r2SCAN meta-GGA run on a-InGaZnO4 obtained at a quenching rate of 270 K ps⁻¹, O atom (bonded to 4 Zn; 3.56 Å from the defect) at interstitial H (charge +1; as a hydroxyl; nearest metals Ga at 2.5 Å, Ga at 2.6 Å, Ga at 2.7 Å, In at 2.8 Å and Zn at 2.8 Å) (remark: such values missed their lab check; a learned potential made the glass) finished: nuclear quadrupole coupling constant C_Q of ¹⁷O = -0.78 MHz, EFG asymmetry parameter η = 0.77